| Crystal | Space group | Case | Theory | Remark | Result |
|---|---|---|---|---|---|
| FeW3 | Fm-3m | - | PET-OMat-S (machine-learned potential) | - | atomic volume 14.8 Å3/atom |
| K2LaYO4 | P2/m | strontium incorporated on the potassium sublattice (site 2 of 2), substituted fraction x = 1/8 | PBEsol | - | substitutional energy -0.16 eV |
| TiPd2Zn | I4/mmm | zirconium incorporated on the titanium sublattice, substituted fraction x = 1/8 | PBEsol | doubtful: the average over energy may be far from the value at the Fermi level itself, and can even change the other way | density of states within about 0.4 eV of the Fermi energy 0.713 states/eV per atom |
| BaSr3O3 | R3m | - | r²SCAN | - | B_0 41 GPa |